Calculated properties

* Mn₂RhCl₆ (Pnnm): r2SCAN+rVV10 theoretical lowest direct bandgap 0.83 eV